1. alpha-GeTe (#160), interstitial K atom (K$_{\mathrm{i}}$): r2SCAN+rVV10 (remark: the guest may have taken a host atom's site) Bader charge on K for defect charge state q = +1 0.73 e
2. Si, substitutional K (KSi): r²SCAN (remark: this charge state isn't settled; may be far off, from a poor partition) Bader charge on K for defect charge state q = +2 0.74 e, Bader charge on K for defect charge state q = +1 0.72 e
3. alpha-Si3N4 (P31c), K on Si's site, on the 6c site with 4 N neighbours at a mean 1.74 Å: r²SCAN (remark: this charge state isn't settled) Bader charge on K for defect charge state q = +1 0.77 e
4. zinc-blende GeSi, K atom occupying a Ge lattice site (KGe): r²SCAN Bader charge on K for defect charge state q = -1 0.66 e
5. 4H-SiC (P63mc), K on Si's site, on the 2a site with 4 C neighbours at a mean 1.88 Å: r²SCAN Bader charge on K for defect charge state q = 0 0.69 e, Bader charge on K for defect charge state q = -1 0.67 e, Bader charge on K for defect charge state q = -2 0.66 e, Bader charge on K for defect charge state q = -3 0.64 e
6. tetragonal rutile SnO$_{2}$, K atom occupying a Sn lattice site (KSn): r²SCAN Bader charge on K for defect charge state q = -3 0.80 e